DFT results

Q: What does r²SCAN give for ordered Hf<sub>0.5</sub>Ti<sub>0.5</sub>O<sub>2</sub>(001) surface [P2/c, monoclinic] (thickness t = 10.3 Å)?
A: The surface energy per unit area is 1.27 J/m².

Task: estimate the PBEsol result for NiSi(010) surface [Pmmn, orthorhombic] (thickness t = 11.4 Å).
Answer: surface energy per unit area 1.92 J/m²

Q: What does PBEsol give for Al<sub>2</sub>GeSiO<sub>7</sub>(010) surface [Cm, monoclinic] (thickness t = 11.8 Å)?
A: The surface energy per unit area is 1.74 J/m².

Q: What does r²SCAN give for BiGaNiIr(100) surface [Pmn2<sub>1</sub>, orthorhombic] (thickness t = 3.9 Å)?
A: The surface energy per unit area is 0.84 J/m².

Task: estimate the PBE result for the (100) surface of Ga3PAs2 [Imm2] (7.9 Å film) (remark: doubtful: it includes the strain energy of another functional's geometry).
Answer: surface energy per unit area 0.64 J/m²

Q: What does PBEsol give for CuAl(11-20) surface [R-3m, rhombohedral] (thickness t = 8.2 Å)?
A: The surface energy per unit area is 1.36 J/m².

Q: What does LDA give for In<sub>3</sub>NP<sub>2</sub>(11-20) surface [P3m1, trigonal] (thickness t = 5.9 Å) (remark: doubtful: it includes the strain energy of another functional's geometry)?
A: The surface energy per unit area is 0.76 J/m².

Task: estimate the PBEsol result for the (100) surface of HfTiMo2Si4 [C2/m] (6.3 Å film).
Answer: surface energy per unit area 2.51 J/m²

Task: estimate the PBEsol result for Sr(001) surface [Im-3m, cubic] (thickness t = 7.0 Å).
Answer: surface energy per unit area 0.40 J/m²

Task: estimate the PBEsol result for MoHfO<sub>5</sub>(010) surface [Cm, monoclinic] (thickness t = 3.8 Å).
Answer: surface energy per unit area 0.41 J/m²

Q: What does LDA give for the (11-20) surface of RuIrCo [P3m1] (6.6 Å film)?
A: The surface energy per unit area is 3.30 J/m².

Q: What does r²SCAN give for the (11-20) surface of K4HgP2 [R-3m] (14.0 Å film) (remark: doubtful: it includes the strain energy of another functional's geometry)?
A: The surface energy per unit area is 0.34 J/m².